Simulation summary

rVV10 predicts that Mo3S2Se3Te (Cm) has a formation energy from the elements of -0.63 eV per atom.
DFT-HSE06 predicts that AuS4V2 (Imm2) (remark: doubtful: it includes the strain energy of another functional's geometry) has a formation energy from the elements of -0.85 eV per atom.
DFT-PBEsol predicts that Ge2S4SeSn4Te (Cm) has a formation energy from the elements of -0.34 eV per atom.
rev-vdW-DF2 predicts that PtSe5Ta (Cmcm) has a formation energy from the elements of -0.52 eV per atom.
MACE-MPA-0 (machine-learned potential) predicts that B3CCo2La2 (P1) has a formation energy from the elements of -0.30 eV per atom.
rev-vdW-DF2 predicts that Bi4SSeTe4 (Cm) has a formation energy from the elements of -0.28 eV per atom.
DFT-r2SCAN gives CdGeK2SSe3 (Cm) a formation energy from the elements of -0.97 eV per atom.
DFT-r2SCAN gives Co2NiPd (I-4m2) a formation energy from the elements of 0.03 eV per atom.
DFT (LDA) gives SrZnO2 (R-3m) (remark: doubtful: it includes the strain energy of another functional's geometry) a formation energy from the elements of -2.25 eV per atom.
DFT-HSE06 gives NbPd12Sb2Zr (I4/mmm) a formation energy from the elements of -0.64 eV per atom.
r2SCAN+D3(BJ)-ATM gives CdGa2HfO6 (P-3m1) a formation energy from the elements of -2.33 eV per atom.
r2SCAN+SOC predicts that W2Ga2Al7 (C2/m) has a formation energy from the elements of -0.05 eV per atom.
BEEF-vdW predicts that LaSiZn3 (I4mm) (remark: doubtful: it includes the strain energy of another functional's geometry) has a formation energy from the elements of -0.43 eV per atom.
DFT (LDA) predicts that GeSnC3 (Imm2) (remark: doubtful: it includes the strain energy of another functional's geometry) has a formation energy from the elements of 1.10 eV per atom.
MS-PBEl gives Al3Ni5 (Cmmm) (remark: doubtful: it includes the strain energy of another functional's geometry) a formation energy from the elements of -0.59 eV per atom.
r2SCAN+D3(BJ) gives Pt3Se4Te2 (Cm) a formation energy from the elements of -0.42 eV per atom.
PET-OMat-S (machine-learned potential) gives Hf4AlC3 (P63/mmc) a formation energy from the elements of -0.89 eV per atom.
DFT-PBEsol predicts that Al6NiRh3 (P3m1) has a formation energy from the elements of -0.76 eV per atom.
DFT-r2SCAN predicts that Cs3KTa3BiO12 (R-3m) has a formation energy from the elements of -2.32 eV per atom.
DFT-HSE06 gives Pd3Te2 (Cmcm) (remark: doubtful: it includes the strain energy of another functional's geometry) a formation energy from the elements of -0.49 eV per atom.
DFT-HSE06 gives Al2BiP (I-42d) a formation energy from the elements of -0.33 eV per atom.
DFT-PBEsol gives LaSi (Cmcm) a formation energy from the elements of -0.79 eV per atom. As measured, LaSi (Pnma) has a formation enthalpy of -130 kJ/mol (298 K).
DFT (LDA) gives Hf4S4Se6Zr (Cm) (remark: doubtful: it includes the strain energy of another functional's geometry) a formation energy from the elements of -1.46 eV per atom.
r2SCAN+D3(BJ) predicts that Si3GeS4Se4 (P1) has a formation energy from the elements of -0.59 eV per atom.
DFT-PBEsol predicts that O3SnTa (C2) has a formation energy from the elements of -2.25 eV per atom.
DFT-r2SCAN predicts that CdMg5SSe5 (P31m) has a formation energy from the elements of -1.38 eV per atom.
r2SCAN+rVV10 gives Mn9Si2Ge (P-3m1) a formation energy from the elements of -0.17 eV per atom.
DFT-HSE06 predicts that CdSeTe4Zn4 (Imm2) has a formation energy from the elements of -0.65 eV per atom.
DFT-HSE06 predicts that Ca2CdPAs (Cmc21) (remark: doubtful: it includes the strain energy of another functional's geometry) has a formation energy from the elements of -1.03 eV per atom.
DFT-HSE06 predicts that NbSi4TaZr4 (P4/m) (remark: doubtful: it includes the strain energy of another functional's geometry) has a formation energy from the elements of -0.96 eV per atom.
DFT-PBEsol gives Mo2Ta (P4/mmm) a formation energy from the elements of -0.15 eV per atom.
DFT (LDA) gives CoGe2Hf2 (P4/mbm) (remark: doubtful: it includes the strain energy of another functional's geometry) a formation energy from the elements of -0.66 eV per atom.